First-principles data

alpha-cristobalite SiO₂ (101) surface carrying 4.9 × 10¹⁴ single silanols/cm², band of the bend of CH bonded to two C and Hf (the 5th highest in wavenumber of 5 such; 3 modes per cell) at the reacting site after the step O-Hf(C5H5)(NMe2)(OH)* + H2O → O-Hf(C5H5)(OH)2* + HNMe2 (earlier: HfCp(NMe2)3 binds at O-H and loses NMe2 as HNMe2, then H2O replaces the grafted group's NMe2 with OH, releasing HNMe2), 1.6 nm² surface cell by rev-vdW-DF2 (remark: such values missed their lab check in r2SCAN+rVV10; the product may have lower forms) → harmonic wavenumber (intensity-weighted mean) 794 cm-1